First-principles data

When La2PdCuGe2 (P-6m2) is calculated with TM, the energy of formation is -0.81 eV/atom.